Rh(SH)S (No. 160); HSE06; calculated minimum direct energy gap 2.43 eV; calculated Eg (with SOC) 2.21 eV